Simulation summary

According to r2SCAN, SrZrP2 [R-3m] has an energy given off in reacting with ice of 1.82 eV per molecule and a mass that the first step takes up from ice of 3.2 %. At the r2SCAN level, Ba3Zr2O7 [I4/mmm] shows an energy given off in reacting with ice of 0.85 eV per molecule and a mass that the first step takes up from ice of 1.5 %. According to r²SCAN+U, CaCr3P4O14 [P21/c] (remark: the crystal is unstable) has an energy given off in reacting with ice of 1.45 eV per molecule. According to r2SCAN, YVO4 [I41/amd] has an energy given off in reacting with ice of 0.00 eV per molecule and a mass that the first step takes up from ice of 0.00 %.